DFT results

[r2SCAN+rVV10] KBeBi [P63/mmc]: atomic volume = 29.0 Å³ per atom
[r2SCAN+rVV10 fit to orders] Cs2CoMnF6 [I4/mmm], transition: Curie: Weiss constant from a fit to ordered spin states = -225 K, spin-wave bandwidth (total-energy mapping method) = 39 meV, spin-wave stiffness D from energy mapping = 341 meV Å²; vs expt.: Cs2CoMnF6 (12R, R-3m): Curie-Weiss temperature = -61 K
[r2SCAN+D4] B5H9 [I4mm]: theoretical density = 0.81 g/cm3; vs expt.: density = 0.76 g/cm³ (tetragonal, single crystal)
[optB86b-vdW] Li2ErBiTe4 [R-3m] (remark: 4f levels left out): calculated E_gap = 1.02 eV
[HSE06 hybrid DFT] ordered Na₀.₅Li₀.₅Sb₂ [C2/m, no. 12]: calculated E_gap = 0.48 eV
[HSE06 hybrid DFT] ZnTl₃Br₅ [I4/mcm, no. 140]: calculated min. direct gap = 3.69 eV, calculated Eg (with SOC) = 3.36 eV
[r2SCAN meta-GGA] Rb₂O₂ [Pnma, no. 62]: compression modulus = 30 GPa
[r2SCAN meta-GGA] ThLi₂N₂ [P-3m1, no. 164]: E_f = -1.21 eV atom⁻¹
[HSE06 hybrid DFT] Ga₃PSe₃ [Cm, no. 8]: E_f = -0.61 eV atom⁻¹
[r2SCAN+U] Np₂MnO₆ [Immm, no. 71]: net spin moment = 0.00 Bohr magnetons per atom
[r2SCAN+rVV10] K2PdF6 [P-3m1]: net spin moment = 0.00 Bohr magnetons per atom
[r2SCAN+rVV10] SbAs₃ [R3, no. 146]: atomic volume = 25.7 Å³ per atom
[r2SCAN meta-GGA] AlMn₂SbO₆ [R3, no. 146]: calculated E_gap = 1.75 eV
[PBEsol+DMFT at 600 K] MnB₂O₄ [I-4, no. 82], double counting: following, kelvin: 600: magnetic-ion share of the DMFT DOS at the gap edge where that share is smaller (0 if gapless or if a wide band sets the gap) = 61 %, DMFT average long-lived local moment per Mn atom = 4.9 μB
[r2SCAN's harmonic phonons] KNaS2 [P63/mmc]: band-gap ZPR (fixed lattice, r2SCAN phonons) = -232 meV, fixed-cell band-gap renormalisation at 300 K using r2SCAN phonons = -376 meV
[r2SCAN+rVV10] HgK₂Te₂ [Pbam, no. 55]: net spin moment = 0.00 Bohr magnetons per atom
[DFT (PBE)] Bi2Hg3S2Cl8 [C2/m]: net spin moment = 0.00 Bohr magnetons per atom
[r2SCAN meta-GGA] FeRhAs4 [P2/m]: theoretical density = 7.77 g/cm3, formation energy with respect to competing phases = 31 meV/atom, atomisation energy per atom = 3.93 eV atom⁻¹, N(EF) = 0.28 per eV per atom
[r2SCAN meta-GGA] OsNiRe [P2₁/m, no. 11]: theoretical density = 18.45 g/cm3, formation energy with respect to competing phases = 2 meV/atom, atomisation energy per atom = 6.85 eV atom⁻¹, N(EF) = 0.50 per eV per atom
[rev-vdW-DF2] NaHF₂ [P6₃/mmc, no. 194]: net spin moment = 0.00 Bohr magnetons per atom
[LDA against the same structure] Al₂ZnSe₄ [Amm2, no. 38], compare: structure: LDA energy relative to the lower-energy structure reported for its trial = 43 meV/atom
[HSE06 with spin-orbit coupling] BiAgSBr₂ [Cmcm, no. 63]: HSE06+SOC band gap = 1.00 eV, VB-edge spin splitting Δv from HSE06 = 0.000 meV, VBM Rashba splitting coefficient calculated with HSE06 = 0.00 eV Å, spin splitting at the bottom of the conduction band with the HSE06 hybrid functional = 0.000 meV, CBM Rashba splitting coefficient calculated with HSE06 = 0.00 eV Å, HSE06 VBM valley splitting = 0.000 meV
[r2SCAN+rVV10] TiRb₂I₆ [Fm-3m, no. 225]: atomic volume = 39.8 Å³ per atom
[DFT (PBE)] BaSiOSe₂ [P2₁, no. 4]: atomic volume = 30.6 Å³ per atom
[a test of r2SCAN's magnetic order (no splitting calculated)] RuLi₃O₄ [P2/c, no. 13]: HSE06-calculated average altermagnetic (AM) splitting of opposite-spin bands = 0.000 eV
[r2SCAN meta-GGA] In₄Sr [I4/mmm, no. 139]: atomic volume = 29.2 Å³ per atom
[r2SCAN meta-GGA] Pt₂NiCo₅ [Amm2, no. 38]: E_f = -0.11 eV atom⁻¹
[vdW-DF-cx] SnNaN [P6₃mc, no. 186]: net spin moment = 0.00 Bohr magnetons per atom
[HSEsol] CuAlSnSe4 [I-4]: atomic volume = 24.3 Å³ per atom
[DFT (PBE)] ordered Zr₁.₅Ti₀.₅Ni [Fmm2, no. 42]: net spin moment = 0.00 Bohr magnetons per atom
[HSE06 hybrid DFT] KCaBiF6 [P-6]: calculated min. direct gap = 7.10 eV, theoretical density = 5.28 g/cm3
[r2SCAN+U] V₃Mg₅O₈ [P2, no. 3]: theoretical density = 4.36 g/cm3, formation energy with respect to competing phases = 2 meV/atom